First-principles data

| formula | method | remark | ΔE_ads from the free atom (negative = exothermic) [eV] |
|---|---|---|---|
| single antimony adatom on bare TiN(111) ending in Ti | rev-vdW-DF2 | not checked against measurements; the program warned about an electronic state | -4.877 |
| lone Ga ad-atom on Cu(111) | r2SCAN+rVV10 | this method missed its lab check on metal adatoms | -3.016 |
| Pd_1 on bare monoclinic ZrO2(-111) | rev-vdW-DF2 | the same calculation in r2SCAN+rVV10 missed its lab check on metal adatoms | -2.074 |
| lone Ni ad-atom on Mo(100) | DFT-PBEsol | the same calculation in r2SCAN+rVV10 missed its lab check on metal adatoms | -5.663 |